Q: What does DFT-r2SCAN give for Ra$_{2}$PbTeO$_{6}$ (Fm$\bar{3}$m)?
A: The volume per atom is 16.8 Å3/atom.